With WC, we obtain for the (100) surface of CuAlH4 [Cmmm] (11.8 Å film) an electronic density of states near the Fermi level (within about 0.2 eV) of 0.055 states/eV per atom. With PBE, we obtain for the Sn_Nb defect in Li2BiNbO6 [R-3, #148] (substituted fraction x = 1/4) a unit-cell parameter a of 5.291 Å, a unit-cell parameter c of 14.48 Å, an average bond length at the dopant site (6 nearest neighbors) of 2.083 Å and a relative change in mean atomic volume of 0.948 %.